First-principles data

LiSr2PdH5 (Pmmm)
functional: r²SCAN
calculated band-gap energy: 0.00 eV

Hg3O(SO4) (Cm)
functional: r²SCAN
calculated band-gap energy: 2.33 eV

Sc2Cl3 (Pbam)
functional: HSE
calculated band-gap energy: 1.15 eV

K4La7Cl25 (Pm, no. 6)
functional: r²SCAN
calculated band-gap energy: 3.97 eV

CsLiP2O6 (P1, no. 1)
functional: r²SCAN
calculated band-gap energy: 6.14 eV

Tl2CdGeSe4 (I-42m, no. 121)
functional: HSE
calculated band-gap energy: 1.24 eV
experiment: band gap 1.71 eV (tetragonal)

CsBaSF (P4/nmm, no. 129)
functional: DD-r²SCANH with spin-orbit coupling
calculated band-gap energy: 4.41 eV

SbI3Cl8 (P-1)
functional: HSE
calculated band-gap energy: 2.17 eV

NaBaCrH6 (F-43m, no. 216)
functional: r²SCAN
calculated band-gap energy: 3.21 eV

AgZnVO4 (Pc, no. 7)
functional: r²SCAN
calculated band-gap energy: 2.68 eV

FePS4 (C2/m, no. 12)
functional: r²SCAN+rVV10
calculated band-gap energy: 0.54 eV

RbMnIO6 (P312, no. 149)
functional: r²SCAN
calculated band-gap energy: 2.47 eV

KYbSi2O6 (C2/c)
functional: r²SCAN
calculated band-gap energy: 1.07 eV

Li3ScCl6 (C2/m)
functional: HSE
calculated band-gap energy: 5.44 eV

MnSbF8 (C2, no. 5)
functional: r²SCANh
calculated band-gap energy: 3.87 eV

Hf3CoN (Cmcm)
functional: r²SCAN+rVV10
calculated band-gap energy: 0.00 eV

CaGaSiH (P-3m1)
functional: r²SCAN
calculated band-gap energy: 0.43 eV

Ir3Al4Si3 (Im-3m, no. 229)
functional: GGA-PBE
calculated band-gap energy: 0.00 eV

Gd2OsIr3 (R-3m, no. 166)
functional: r²SCAN
calculated band-gap energy: 0.00 eV

MnNiRuSb (F-43m)
functional: r²SCAN
calculated band-gap energy: 0.00 eV

Hg4O2BrF (Pc)
functional: HSE
calculated band-gap energy: 2.34 eV

RbBi2AuO4 (C2, no. 5)
functional: HSE
calculated band-gap energy: 3.30 eV

K4H2O (R-3m, no. 166)
functional: HSE
calculated band-gap energy: 3.59 eV

BaVCl3 (P2_1/m, no. 11)
functional: r²SCAN+U
calculated band-gap energy: 1.56 eV